Computed values

a-Ga-Zn-O (cation ratio Ga:Zn = 1:5), interstitial H (charge +1)
functional: r2SCAN
remark: not checked against measurements; a learned potential made the glass; with the core hole its sign may differ; some sites include a lasting rearrangement of the glass
1σ scatter of initial-state O 1s core-level binding-energy shifts over 28 sites, each averaged over the O (excluding hydroxyl O) within 4 Å of the defect, with respect to the same atoms in the defect-free structure: 0.08 eV

a-Ga-Zn-O (cation ratio Ga:Zn = 2:1), O vacancy holding one H (charge +1)
functional: r2SCAN
remark: not checked against measurements; a learned potential made the glass; with the core hole its sign may differ; some sites include a lasting rearrangement of the glass
spread (1σ) of the initial-state O 1s BE shift among 25 sites, each the average over O atoms within 4 Å of the defect, relative to the same atoms in the defect-free structure: 0.15 eV